DFT results

F at a subsurface interstitial site of Si-terminated CoSi2(111), fluorine overlayer of 4.0 atoms/nm² (2 per cell), most loosely bound atom at its most stable interstitial site 2.58–5.16 Å deep, others left adsorbed by rev-vdW-DF2 (remark: this method missed its lab check on pure metals; the thin clean slab is slightly more stable with its upper planes slid; a whole plane shifted sideways, so it may depend on the slab's size) -> energy with respect to surface-adsorbed F 3.75 eV